## Fe₂WO₆ in R3m
r2SCAN+U results
gain of the lowest order found, collinear or not, over the try's own: 13.6 meV per magnetic atom
gain of a non-collinear order with the crystal held: 18.4 meV per magnetic atom
angle between the nearest spins that lie on no one line: 120 °
gain of a non-collinear order over the lowest collinear one: 13.6 meV per magnetic atom
gain of a non-coplanar order over the lowest flat or collinear one: 0.0 meV per magnetic atom
lead of the lowest order, collinear or not, over parallel spins: 207 meV per magnetic atom